Simulation summary

HfSiO₄ (space group I4₁/amd), N-on-O substitution neighboring H in an interstitial position, charge -1, spin 1/2, about C1 symmetry, nucleus: O with 1 Si at 1.61 Å and 2 Hf at 2.21 Å, 2.21 Å from the atom with the most spin by r²SCAN on HSE06 geometries (remark: this charge is never the stable one) => ¹⁷O quadrupolar coupling constant CQ -2.40 MHz, atomic spin population (Voronoi partitioning) 0.032 electrons
HfO2 (space group Pca21), vacancy of O, charge +1, spin 1/2, on the O site with 3 Hf at a mean 2.10 Å, about C1 symmetry, nucleus: O with 4 Hf at 2.09 to 2.34 Å, 4.49 Å from the atom with the most spin by hybrid DFT (HSE06) (remark: the electron may be partly the host's own; the sign means little, as η is near 1) => ¹⁷O quadrupolar coupling constant CQ 0.96 MHz, asymmetry of the EFG tensor 0.95